KRbNa2ZrS3Se in Cm
functional: MACE-MPA-0 (machine-learned potential)
remark: doubtful: the cell and its end members may not have kept one structure
energy of mixing ΔE_mix (reference states: Rb2Na2ZrS3Se and K2Na2ZrS3Se, both in space group P1): -2.723 meV per atom